Simulation summary

At the HISS level, Sb substituting for S (site 3 of 7) in a sheet of W5S7Se3 (1 in 14) shows an ionization potential (IP) of 5.83 eV.

At the SOGGA level, a neutral Au-on-Ag antisite (site 6 of 7) in Ag14 Au1 Zn1 in Amm2 (cell size N_atoms = 32) shows a density of states N(E) averaged over approximately EF ± 0.4 eV of 0.260 states/eV per atom.

According to DFT-PBEsol, a neutral In-on-Sn antisite (next to 3 Cu) in AuCuIn2Sn4 in P3m1 (32-atom cell) has a density of states N(E) averaged over approximately EF ± 0.4 eV of 0.455 states/eV per atom.

At the DFT (LDA) level, a sheet of InSbTe3 in Pnma (4 layers) shows a calculated smallest direct gap of 0.700 eV.

According to SG4, a neutral Pd-on-Cu antisite (site 2 of 2) in Ca1 Cu6 Pd6 in C2/m (26-atom supercell, elemental reference states) (remark: doubtful: it includes the strain energy of another functional's geometry) has a defect formation enthalpy ΔHf of 0.20 eV.

At the DFT-PBEsol level, Ba1 Se2 Zn1 in P4_2/m shows an E_f of -1.27 eV/atom.

At the r2SCAN+rVV10 level, a (110)-oriented Al1 Ni2 Ta1 surface in Fm-3m (thickness t = 8.4 Å) shows a γ_surf of 2.48 J/m2.

At the revTPSS level, a neutral Lu-site vacancy in Lu1 Nb1 O8 Si2 in I-4 (60-atom supercell, elemental reference states) (remark: doubtful: it includes the strain energy of another functional's geometry) shows a defect formation enthalpy ΔHf of 15.01 eV.

At the DFT-HSE06 level, a neutral Rh-on-Pt antisite in Al4 Pt3 Rh1 in R3 (32-atom supercell, elemental reference states) (remark: doubtful: it includes the strain energy of another functional's geometry) shows a defect formation enthalpy ΔHf of 0.19 eV.

At the DFT-r2SCAN level, a (110)-oriented Pd2 Ru1 Sc3 surface in P4/mmm (thickness t = 9.1 Å) shows a density of states N(E) averaged over approximately EF ± 0.2 eV of 0.623 states/eV per atom.

According to rev-vdW-DF2, Pd replacing Ag in Ag1 Ca2 Si3 in Fmmm (1 of 4 replaced) has a ΔE_sub of -1.38 eV.

According to DFT-HSE06, Au3VSe4 in P-43m has an E_f of -0.32 eV/atom.

At the DFT-HSE06 level, a 2D slab of I6 In2 Zr1 in R-3 (4-layer) shows an ionization potential (IP) of 5.94 eV.

According to HISS, Pt replacing Au in Au1 Ba2 in I4_1/amd (1 of 8 replaced) has a density of states N(E) averaged over approximately EF ± 0.4 eV of 0.703 states/eV per atom.

At the DFT (LDA) level, Co4ZrNbGe4 in Cmmm shows a calculated VBM–CBM gap of 0.00 eV.

According to r2SCAN+SOC, the (10-10) surface of Mg3Y3CuZn2 in P-62m (19.2 Å film) has a work function Φ of 3.11 eV.